Simulation summary

When a Na3As-type Na₃P(10-10) slab (thickness t = 8.5 Å) is calculated with r2SCAN, the computed band gap is 0.00 eV. We ran HSE06 on a monoclinic Sc₅AsSe₅(0 1 0) slab in C2/m, #12 (thickness t = 8.1 Å) and found that its computed band gap is 0.00 eV. When CrCoB in Fmmm is calculated with r2SCAN, the computed band gap is 0.00 eV. When the (11-20) surface of LaCo2 in P6/mmm (5.8 Å film) is calculated with HSE06, the computed band gap is 0.00 eV. When a slab model of the (110) surface of CuHfSc₂ (film thickness ~9 Å, plane indexed on the ordered lattice) is calculated with HSE06, the computed band gap is 0.00 eV. We ran HSE06 on a vacancy-ordered double perovskite ZrRb₂Cl₆(1 1 1) slab in Fm-3m, #225 (thickness t = 17.5 Å) and found that its computed band gap is 5.05 eV. We ran MS0 on a free-standing 2D crystal of trigonal PdPt₂Se₆ in P-31m, #162 (2-layer stack) and found that its computed band gap is 0.42 eV. When the (001) surface of Al5Se8 in F-43m (15.6 Å film) is calculated with HSE06, the computed band gap is 0.00 eV. We ran B3LYP on monoclinic Ga₃SiCPN₂ in Pm, #6 and found that its computed band gap is 1.93 eV. When tetragonal Bi₂CuU in P4/nmm, #129 is calculated with HISS (remark: not the ground state), the computed band gap is 0.00 eV. We ran HSE06 on an orthorhombic CdAg₂GeSe₂Te₂(1 1 0) slab in Fmm2, #42 (thickness t = 6.1 Å) and found that its computed band gap is 1.70 eV. When the (001) surface of AgCu4 in C2/m (4.1 Å film) is calculated with PBEsol, the computed band gap is 0.00 eV. We ran HSE06+D3(BJ) on MgV2O2F8 in C2/m and found that its computed band gap is 5.44 eV. When the (110) surface of V5Mo4Rh in P4/mmm (4.3 Å film) is calculated with HSE06, the computed band gap is 0.00 eV. We ran r2SCAN on the (110) surface of Cs4CrTe4 in I-42m (15.9 Å film) and found that its computed band gap is 0.67 eV. We ran r2SCAN+D3(BJ) on a free-standing 2D crystal of rhombohedral AgSb₂Te₄ in R-3m, #166 (thickness 1 layer) and found that its computed band gap is 0.00 eV.